First-principles data

[r2SCAN-D4//ωB97X-D3(BJ)] the gas-phase dissociative electron attachment e⁻ + MoO2(OEt) → MoO(OEt)⁻ + O (remark: not checked against measurements): 0 K thermochemical threshold energy = 5.82 eV